PBEsol gives Se substituting for I in a sheet of CaTlTeI (1 in 9) a substitution energy E$_{sub}$ of 1.94 eV.